[PBE+D3(BJ)] calcium bromide chloride (P2/m, #10) (remark: doubtful): hole effective mass (harmonic mean over directions) = 1.450 m_e
[LDA] GaTe, sheet, -0.5% biaxial strain in its plane: hole effective mass (harmonic mean over directions) = 0.323 m_e
[PBE+D3(BJ)] Sb4S3Te3, nanosheet, both in-plane lattice constants changed by +2%: hole effective mass (harmonic mean over directions) = 0.420 m_e
[PBEsol] GaAl4Sb5 (Imm2), +2% uniaxial strain along [010]: hole effective mass (harmonic mean over directions) = 0.140 m_e, strain energy E_s = 2.709 meV atom⁻¹, uniaxial stress (tension positive) = 1.485 GPa
[PBE] NbTaO5 (Pmc2_1, #26) (remark: doubtful): hole effective mass (harmonic mean over directions) = 5.138 m_e
[r2SCAN+D3(BJ)] InGaS2 (P3m1): hole effective mass (harmonic mean over directions) = 0.520 m_e
[PBEsol] Li4Br3Cl (Pm-3m, #221), strained +2.25% in shear between [001] and [110]: hole effective mass (harmonic mean over directions) = 0.898 m_e, strain energy E_s = 0.626 meV atom⁻¹, shear stress τ = 0.469 GPa
[GFN1-xTB (tight binding)] Mo2W2S3Se5 (Pm, #6), under biaxial strain of +2.4% in the (001) plane: hole effective mass (harmonic mean over directions) = 0.950 m_e, strain energy E_s = 11.87 meV atom⁻¹, avg. in-plane stress (+ = tension) = 4.150 GPa
[rVV10] Ga2TeSe (R3m, #160) (remark: doubtful: the gap is so narrow that the bands may be inverted): hole effective mass (harmonic mean over directions) = 0.194 m_e
[r2SCAN] PZT 50/50 (P4mm, #99): hole effective mass (harmonic mean over directions) = 0.537 m_e
[PBEsol] La2YAlO6 (Amm2): hole effective mass (harmonic mean over directions) = 1.125 m_e
[r2SCAN] Li8PbO6 (R-3), -1.6% uniaxial strain along [0001] (remark: doubtful): hole effective mass (harmonic mean over directions) = 2.288 m_e
[PBE] VTaSe5 (Pmm2, #25) (remark: doubtful: the gap is so narrow that the bands may be inverted): hole effective mass (harmonic mean over directions) = 0.511 m_e
[LDA] Rb2KNbO8 (I-42m) (remark: doubtful): hole effective mass (harmonic mean over directions) = 3.729 m_e
[PBEsol] SnMgO2 (P2_1/m, #11), -1% axial strain in the [010] direction: hole effective mass (harmonic mean over directions) = 1.204 m_e, strain energy E_s = 0.393 meV atom⁻¹, uniaxial stress (tension positive) = -0.599 GPa
[rSCAN] Ti2PbSrO6 (P4/mmm, #123) (remark: doubtful): hole effective mass (harmonic mean over directions) = 1.416 m_e